Calculated properties

Compound & Symmetry & Method & Energy relative to the 1T phase [meV atom⁻¹] \\
\hline
HfS2 & R-3m & rVV10 & 8.78 \\